formula & space group & system & method & remark & calculated band gap (with any defect levels) [eV] \\
\hline
silicon (Si) & Fd$\bar{3}$m & cleavage along a (111) plane decorated with F interstitials, 1.95 F atoms/nm² (1 per 4 primitive in-plane cells), charge-neutral supercell, cleavage plane between atomic layers 2.36 Å apart, F in the crystal prior to cleavage & DFT-r2SCAN & on a k-mesh that may miss the band edges & 0.00 \\